Simulation summary

formula	space group	system	method	result
orthorhombic TiCo6Ge5	Cmmm	-	r²SCAN	mass density 8.673 g/cm³; nearest-neighbor distance averaged over all atoms 2.486 Å; a-axis length 4.079 Å; b 12.46 Å; cell length c 5.762 Å; mean distance between the germanium site and the 8 closest atoms 2.509 Å
In4SiO8	C2/m	-	r²SCAN	mass density 6.039 g/cm³; nearest-neighbor distance averaged over all atoms 1.965 Å; a-axis length 13.24 Å; b 3.191 Å; cell length c 10.10 Å; conventional-cell β 127.5 °
cubic WCu7	Fm-3m	-	r²SCAN	mass density 10.63 g/cm³; nearest-neighbor distance averaged over all atoms 2.589 Å; a-axis length 7.323 Å; mean distance between the copper site and the 12 closest atoms 2.589 Å
orthorhombic In2Ga2BAs5	Imm2	ordering with Imm2 symmetry, 20% of pairs unlike	HSE06	mass density 5.477 g/cm³; nearest-neighbor distance averaged over all atoms 2.428 Å
monoclinic PtSe2O8	C2/m	-	r2SCAN+rVV10	mass density 4.922 g/cm³; nearest-neighbor distance averaged over all atoms 1.698 Å; a-axis length 12.68 Å; b 5.392 Å; cell length c 4.747 Å; conventional-cell β 90.89 °
triclinic FeMn3Pt3	P1	-	PBEsol	mass density 14.40 g/cm³; nearest-neighbor distance averaged over all atoms 2.541 Å; a-axis length 2.686 Å; b 4.555 Å; cell length c 7.957 Å; mean distance between the platinum site and the 12 closest atoms 2.682 Å
orthorhombic Cs2SrClI3	Immm	-	r²SCAN	mass density 3.590 g/cm³; nearest-neighbor distance averaged over all atoms 3.292 Å; a-axis length 5.637 Å; b 6.365 Å; cell length c 19.84 Å; mean distance between the strontium site and the 2 closest atoms 2.818 Å
tetragonal Cu3AgPd5	I-4m2	-	r²SCAN	mass density 9.501 g/cm³; nearest-neighbor distance averaged over all atoms 2.499 Å; a-axis length 4.070 Å; cell length c 17.53 Å; average distance from the Pd site to its first coordination shell 2.648 Å